The (110) surface of VMn2Zn (P4/mmm) (4.1 Å film) was studied in LDA (remark: doubtful: it includes the strain energy of another functional's geometry), where its surface energy equals 2.83 J/m². Within r2SCAN, a silver atom occupying a nickel lattice site (next to 4 Mn, 4 Ni and 4 Pt) in Mn₃Co₂Pt₃Ni₄ intermetallic (P4mm) (doped with 25% silver) is found to have a lattice constant a of 3.920 Å, a lattice constant c of 10.37 Å, a mean distance from the doped site to its 12 nearest neighbours of 2.732 Å and a change in volume per atom of 4.159 %. Within LDA, a neutral vacant bismuth site in Cs₂LiBi intermetallic (Cmcm) (calculated in a cell of 32 atoms) (remark: doubtful) is found to have a net spin moment of the cell of 0.000 μB and a largest spin moment on one atom of 0.000 μB. Au₂Al intermetallic (I4₁/amd) was studied in r2SCAN, where its density of states within about 0.2 eV of the Fermi level equals 0.290 states/eV per atom. Within HSE06, SnHgPb₂TeSe₃ (Pm) (remark: doubtful: it includes the strain energy of another functional's geometry) is found to have an energy of mixing from Pb2HgSnTe4 and Pb2HgSnSe4 in the P2/m structure of -10.31 meV/atom. S substituting for O (3-fold site) in CaPt2AuO6 (C2/m) (1 in 18) was studied in PBEsol, where its substitution energy equals 1.27 eV. The (010) facet of MnNi₅ intermetallic (Cmmm) (film 5.2 angstroms in thickness) was studied in r2SCAN (remark: doubtful), where its work function equals 4.69 eV. Within r2SCAN, a neutral vacant nickel site (14-fold site) in cobalt nickel germanide (Co₅Ni₂Ge₄) (P3m1) (calculated in a cell of 33 atoms) is found to have a density of states within about 0.4 eV of the Fermi level of 0.599 states/eV per atom, a spin polarisation near the Fermi level of -31.29 %, a net spin moment of the cell of 19.22 μB and a largest spin moment on one atom of 2.040 μB.